Compound  Symmetry  Theory  Result
DyOsB4 (dysprosium osmium boride)  Pbam  r²SCAN  mean Bader atomic volume of dysprosium 13.2 Å³; mean Bader atomic volume of osmium 15.2 Å³; mean Bader atomic volume of boron 8.1 Å³
TmCrB4 (thulium chromium boride)  Pbam  r²SCAN  mean net atomic charge of Tm from Bader analysis 1.71 e; mean net atomic charge of Cr from Bader analysis 0.89 e; mean net atomic charge of B from Bader analysis -0.65 e
LaNiRhGa2  P4/nmm  r²SCAN  mean atomic volume 18 Å³ per atom
NiP2S6  C2  r2SCAN+rVV10  K/μ 1.72; P-wave velocity V_P 4.31 km/s; S-wave velocity V_S 2.46 km/s; Debye-averaged speed of sound 2.74 km/s; Θ_D 300 K; amorphous limit of the lattice thermal conductivity 0.70 W m-1 K-1